DFT results

Formula & System & Functional & Difference in zero-point energy between the transition state and the adsorbed state (TS minus adsorbed) [eV] & Zero-point vibrational energy correction to the TS energy, with separated reactants as the zero of energy [eV] & Zero-point energy correction to the pre-reaction adsorption energy [eV] & Change in zero-point energy from the separated reactants to the separated products [eV] \\
\hline
AlF$_3$/α-AlF$_3$(01$\bar{1}$2) with one AlF$_3$ unit added & ligand transfer F* + SiHCl(CH3)2 → Cl* + SiHF(CH3)2, which hands Cl to the added Al atom (originally bonded to 5 F), surface area of 1.92 nm² per cell & r2SCAN+rVV10 & -0.03 & -0.02 & 0.01 & 0.00 \\